formula & symmetry & case & method & result \\
\hline
WCo2Ni & P4/mmm & - & AM05 & D(E) averaged from about 0.2 eV below to about 0.2 eV above E_F 0.514 states/eV per atom; average band velocity magnitude at E_F 2.392 10⁵ m/s \\
Ca2AuCu3 & Cm, no. 8 & cell parameters taken from Ca2AuZn3 & PBEsol & D(E) averaged from about 0.2 eV below to about 0.2 eV above E_F 0.390 states/eV per atom; orientationally averaged unscreened plasma frequency 4.830 eV; orientationally averaged ρλ figure of merit 15.09 10⁻¹⁶ Ω m² \\
La2FeZnO6 & R-3 & at 15 GPa & r2SCAN & D(E) averaged from about 0.2 eV below to about 0.2 eV above E_F 0.128 states/eV per atom; spin polarisation in the vicinity of the Fermi level 99.72 %; largest atomic spin magnetic moment 3.375 μ_B \\
La4AsTe3 & Cmmm, no. 65 & - & HSE06 & D(E) averaged from about 0.2 eV below to about 0.2 eV above E_F 0.391 states/eV per atom \\
ScGe & Cmcm, no. 63 & applied [001]–[100] shear of +1.5% & GAM & D(E) averaged from about 0.2 eV below to about 0.2 eV above E_F 0.494 states/eV per atom; average band velocity magnitude at E_F 4.985 10⁵ m/s; E_strain 1.880 meV per atom; shear stress 2.092 GPa \\
SrCuIn2Sn & I4mm & on the lattice of SrAgIn2Sn & LDA & D(E) averaged from about 0.2 eV below to about 0.2 eV above E_F 0.230 states/eV per atom \\
Sn3Ge3Pb4 & R3m & - & HSE06 & D(E) averaged from about 0.2 eV below to about 0.2 eV above E_F 0.129 states/eV per atom \\
Na2KPdCl5F & Cm & - & r2SCAN+SOC & D(E) averaged from about 0.2 eV below to about 0.2 eV above E_F 0.238 states/eV per atom \\